Calculated properties

Task: estimate the GGA-PBEsol result for intermetallic Ta3Co2Rh3 (Cmmm, no. 65).
Answer: atomic volume 14.1 Å³ per atom

Q: What does GGA-PBEsol give for the scandium titanium sulfide ScTiS (P4/nmm, no. 129)?
A: The atomic volume is 17.4 Å³ per atom.

Task: estimate the evGW0@r2SCAN result for the potassium sodium lead oxide K2Na2PbO4 (C2/m, no. 12).
Answer: calculated band gap E_g 2.39 eV

Task: estimate the HSE06 result for Sc5Co4Ni (P4/mmm) (+2.4% uniaxial strain along [100], other dimensions held) (remark: doubtful: the cells may be in different spin or electronic states, so their differences needn't come from the stated change).
Answer: near-Fermi-level density of states (DOS, window half-width ≈ 0.2 eV) 0.375 states/eV per atom, spin polarisation of the electronic states near the Fermi level 3.92 %, largest single-site spin moment (m_max) 1.529 Bohr magnetons and energy difference ΔE with respect to the unstrained lattice 6.044 meV per atom

Task: estimate the r2SCAN+rVV10 result for intermetallic NbNiRhAl3 (I4/mmm, no. 139).
Answer: formation energy per atom -0.70 eV/atom

Q: What does LDA give for Pb2Cd2S3Se (R-3m, no. 166)?
A: The CBM effective mass is 0.18 m_e.

Q: What does GGA-PBEsol give for TaNb2W2Mo (Amm2)?
A: The intrinsic resistivity at 300 K is 5.9 μΩ cm.

Task: estimate the GGA-PBEsol result for AgInGa4Te4Se4 (P-42m, no. 111).
Answer: bulk elastic modulus 35 GPa

Q: What does vdW-DF2 give for B2Al4N3As3 (P3m1)?
A: The near-Fermi-level density of states (DOS, window half-width ≈ 0.4 eV) is 0.200 states/eV per atom.

Task: estimate the GGA-PBEsol result for the yttrium scandium oxide YSc3O8 (Cm, no. 8) (+1.6% isotropic strain within the (010) plane).
Answer: static dielectric constant κ 13.8

Task: estimate the MACE-MPA-0 (machine-learned potential) result for Pb6HgSe3Te4 (R3m) (remark: without LO-TO splitting).
Answer: ω_max(Γ) 142 cm⁻¹

Q: What does HSE06 give for palmierite-type Ba3Nb2O8 (-3% isotropic strain within the (10-10) plane)?
A: The calculated band gap E_g is 6.18 eV.